According to r2SCAN meta-GGA, TiV3Al2C2 in P3m1, #156 has a ρ_calc of 4.71 g/cc, a decomposition energy ΔEd (compound minus competing phases) of 5 meV per atom, an E_coh of 5.77 eV per atom and a N(EF) of 0.52 per eV per atom.
According to r2SCAN meta-GGA, RaReO3 in Pm-3m has a ρ_calc of 11.19 g/cc, a decomposition energy ΔEd (compound minus competing phases) of 72 meV per atom and an E_coh of 5.70 eV per atom.
At the r2SCAN+U level, Mn3In2O8 in C2/m, #12 shows a ρ_calc of 5.54 g/cc and a decomposition energy ΔEd (compound minus competing phases) of 38 meV per atom.
According to r2SCAN+U, olivine MnFeSiO4 has a ρ_calc of 4.27 g/cc and a decomposition energy ΔEd (compound minus competing phases) of 12 meV per atom. When MnFeSiO4 (Pnma) is measured, the density is 4.249 g/cm³ (olivine, 298 K, X-ray diffraction).
At the r2SCAN+U level, Ca2MnTeO6 in R-3, #148 shows a ρ_calc of 4.84 g/cc.
According to r2SCAN meta-GGA, Cs3AcF6 in R3, #146 has a ρ_calc of 4.56 g/cc, a decomposition energy ΔEd (compound minus competing phases) of 56 meV per atom and an E_coh of 4.59 eV per atom.
At the r2SCAN+rVV10 level, Cs2CoMnF6 in I4/mmm shows a ρ_calc of 5.37 g/cc, a decomposition energy ΔEd (compound minus competing phases) of 16 meV per atom and an E_coh of 4.34 eV per atom.
At the r2SCAN meta-GGA level, AgMnTeI in Cc, #9 shows a ρ_calc of 5.15 g/cc, a decomposition energy ΔEd (compound minus competing phases) of 75 meV per atom and an E_coh of 2.83 eV per atom.
According to r2SCAN meta-GGA, UNi2 in P6_3/mmc, #194 has a ρ_calc of 13.86 g/cc. Experimentally, it has a density of 13.46 g/cm³ (C14).
At the r2SCAN meta-GGA level, Li2Hg2O3 in Fmm2, #42 (NSP calculation) shows a ρ_calc of 7.37 g/cc and an E_coh of 2.93 eV per atom.
According to r2SCAN+U, K2NaCrO4 in I-4, #82 has a ρ_calc of 2.76 g/cc.
At the r2SCAN+rVV10 level, Zr2AsTe2 in R-3m, #166 shows a ρ_calc of 6.50 g/cc, a decomposition energy ΔEd (compound minus competing phases) of -18 meV per atom, an E_coh of 5.20 eV per atom and a N(EF) of 0.34 per eV per atom.
At the r2SCAN+rVV10 level, Ba2MnSb2 in Ibam shows a ρ_calc of 5.28 g/cc, a decomposition energy ΔEd (compound minus competing phases) of -32 meV per atom and an E_coh of 3.77 eV per atom.
At the r2SCAN meta-GGA level, Na2LuYS4 in R-3m, #166 shows a ρ_calc of 4.11 g/cc, a decomposition energy ΔEd (compound minus competing phases) of 2 meV per atom and an E_coh of 4.93 eV per atom.
According to r2SCAN+U, Na2UF6 in P4/nmm, #129 has a ρ_calc of 5.38 g/cc and a decomposition energy ΔEd (compound minus competing phases) of 74 meV per atom. Experiment gives Na2UF6 (α, disordered fluorite type, Fm-3m) a density of 5.08 g/cm³ (X-ray density, X-ray diffraction).
According to DFT (PBE), Ba3ClF5 in Amm2, #38 has a ρ_calc of 5.00 g/cc, a decomposition energy ΔEd (compound minus competing phases) of 80 meV per atom and an E_coh of 5.05 eV per atom.
According to r2SCAN+U, Rb2Ti3F14 in P321, #150 has a ρ_calc of 3.10 g/cc and a decomposition energy ΔEd (compound minus competing phases) of 21 meV per atom.
At the DFT (PBE) level, Zr2ZnGa7 in P4mm, #99 (NSP calculation) shows a ρ_calc of 6.80 g/cc, an E_coh of 3.55 eV per atom and a N(EF) of 0.33 per eV per atom.
At the r2SCAN+rVV10 level, InSeCl in R3m, #160 shows a ρ_calc of 4.77 g/cc, a decomposition energy ΔEd (compound minus competing phases) of 47 meV per atom and an E_coh of 3.22 eV per atom. Experimentally, InSeCl (CdCl2 type, R-3m) has a density of 4.52 g/cm³ (experimental density, not X-ray).
At the r2SCAN meta-GGA level, CaThN2 in I4_1/amd, #141 shows a ρ_calc of 7.44 g/cc, a decomposition energy ΔEd (compound minus competing phases) of -172 meV per atom and an E_coh of 6.04 eV per atom.
According to r2SCAN meta-GGA, fluorite-type RhH2 has a ρ_calc of 8.60 g/cc, an E_coh of 3.37 eV per atom and a N(EF) of 0.245 per eV per atom.
At the DFT (PBE) level, Mn2VCl6 in P-31m shows a ρ_calc of 2.65 g/cc, a decomposition energy ΔEd (compound minus competing phases) of -6 meV per atom and an E_coh of 3.58 eV per atom.
At the r2SCAN+rVV10 level, BeB2C2 in Pmmn, #59 shows a ρ_calc of 2.34 g/cc, a decomposition energy ΔEd (compound minus competing phases) of 4 meV per atom and an E_coh of 6.53 eV per atom.
According to r2SCAN meta-GGA, CuAl2-type Ta2Ni in I4/mcm has a ρ_calc of 15.06 g/cc, an E_coh of 7.11 eV per atom and a N(EF) of 0.85 per eV per atom.